Computed values

DFT (PBEsol) gives Fe5Ga (C2/m) an aggregate compressional wave velocity V_P of 6.041 km/s, a S-wave velocity of the polycrystalline material of 3.205 km/s and a Debye temperature from elastic constants of 474.6 K.